DFT results

According to r2SCAN meta-GGA, MgRu6Ta5 in Immm has a plasma frequency of 3.39 eV, a rms Fermi velocity of 2.87 ×10⁵ m/s, a resistivity times mean free path of 14.0 ×10⁻¹⁶ Ω m², a lowest plasma frequency of 3.08 eV, a highest plasma frequency of 3.90 eV and a resistivity times mean free path along best axis of 10.8 ×10⁻¹⁶ Ω m².